{"formula": "the reaction SiH(CH3)3* → SiH(CH3)2* + CH3* on Ir(111) precovered with 7.8 Si per nm²", "case": "1.03 nm² cell", "xc": "harmonic transition-state theory on rev-vdW-DF2", "remark": "this method missed its lab check on clean surfaces' barriers; may be too fast, as any rise to the separated fragments isn't counted", "log10 k_fwd (s⁻¹) at 200 °C": -0.9, "log10 k_fwd (s⁻¹) at 300 °C": 1.4, "log10 k_fwd (s⁻¹) at 400 °C": 3.0, "log10 of the fraction of gas-phase collisions with the surface that lead to reaction at 300 °C": -10.8}
{"formula": "the reaction RhCl(PF3)2* → Rh(PF3)2* + Cl* on Rh(111) precovered with 23.5 B per nm²", "case": "1.57 nm² cell", "xc": "harmonic transition-state theory on r2SCAN+rVV10//rev-vdW-DF2", "remark": "the same calculation in rev-vdW-DF2 missed its lab check on clean surfaces' barriers; the surface itself rearranges; a bond is so stretched that an adsorbate may be little more than its pieces; the layer rearranges into a higher form than its reference, and a lower one may exist; it may split as it lands; the layer has a lower arrangement that the search missed; the search may have missed a lower arrangement of the layer; no saddle, and the path may rise further; the slab's lower magnetic state isn't used; may be too fast, as any rise to the separated fragments isn't counted", "log10 k_fwd (s⁻¹) at 200 °C": 10.0, "log10 k_fwd (s⁻¹) at 300 °C": 10.4, "log10 k_fwd (s⁻¹) at 400 °C": 10.6}
{"formula": "the reaction MoCp(CO)2(NO)* → MoCp(CO)(NO)* + CO* on Mo(321) precovered with 10.8 H per nm²", "case": "1.67 nm² cell", "xc": "harmonic transition-state theory on optB88-vdW//rev-vdW-DF2", "remark": "the same calculation in rev-vdW-DF2 missed its lab check on clean surfaces' barriers; an adsorbed state may be short-lived; may be too fast, as any rise to the separated fragments isn't counted", "log10 k_fwd (s⁻¹) at 200 °C": 7.7, "log10 k_fwd (s⁻¹) at 300 °C": 8.6, "log10 k_fwd (s⁻¹) at 400 °C": 9.3}
{"formula": "the reaction N2H4* → NH2NH* + H* on Ru(10-15) precovered with 1.8 acac per nm²", "case": "1.69 nm² cell, acac: acetylacetonate", "xc": "harmonic transition-state theory on rev-vdW-DF2", "remark": "this method missed its lab check on clean surfaces' barriers", "log10 k_fwd (s⁻¹) at 200 °C": 6.1, "log10 k_fwd (s⁻¹) at 300 °C": 7.3, "log10 k_fwd (s⁻¹) at 400 °C": 8.2, "log10 of the reverse rate constant in s⁻¹ at 300 °C, per site at unit coverages": 4.7}